DFT results

R3m InGaZnO4 with 11.1% of the Zn atoms replaced by W (1.4×10²¹ cm⁻³), non-SOC calculation, crystal with distinct Ga and Zn layers, ordered array of charge-neutral dopants, local symmetry Cs, undoped lattice constants from r2SCAN by LAK on r2SCAN geometries (remark: not checked against measurements) -> mean energy of the second-lowest majority-spin W d level in the conduction band (above the valence band edge) 4.78 eV, bottom of the second-lowest majority-spin W d level in the conduction band (above the valence band edge) 4.70 eV, top of the second-lowest majority-spin W d level in the conduction band (above the valence band edge) 4.84 eV, filling of the second-lowest majority-spin W d level in the conduction band 0.0 %, share on W of the second-lowest majority-spin W d level in the conduction band 62 %
R3m InGaZnO4 with 25% of the Ga atoms replaced by W (3.1×10²¹ cm⁻³), non-SOC calculation, crystal with distinct Ga and Zn layers, ordered array of charge-neutral dopants, local symmetry Cs, undoped lattice constants from r2SCAN by r²SCAN (remark: not checked against measurements; another form is close in energy, and other methods may prefer it; its carriers are neither clearly free nor bound) -> mean energy of the second-lowest majority-spin W d level in the conduction band (above the valence band edge) 3.09 eV, bottom of the second-lowest majority-spin W d level in the conduction band (above the valence band edge) 2.86 eV, top of the second-lowest majority-spin W d level in the conduction band (above the valence band edge) 3.17 eV, filling of the second-lowest majority-spin W d level in the conduction band 78 %, share on W of the second-lowest majority-spin W d level in the conduction band 69 %